Task: estimate the MACE-MPA-0 (machine-learned potential) result for Mo3Rh (Pm-3n) (+1.5% biaxial strain in the (110) plane).
Answer: volume per atom 15.6 Å³/atom

Q: What does PET-OMat-S (machine-learned potential) give for Ir?
A: The G_Hill is 214.3 GPa, the Hill Young's modulus E_H is 529.8 GPa, the elastic tensor component C11 is 558.3 GPa, the elastic tensor component C12 is 222.5 GPa, the elastic tensor component C44 is 252.3 GPa and the Poisson's ratio (Hill) is 0.236.
When Ir (Fm-3m) is measured, the shear modulus is 208.88 GPa (A1 (fcc)), the Young's modulus is 517 GPa (polycrystal, annealed), the C11 is 580 GPa (single crystal, 300 K), the C12 is 242 GPa (fcc, 298 K), the C44 is 256 GPa (fcc, 298 K) and the Poisson's ratio is 0.2495 (cubic, 298 K).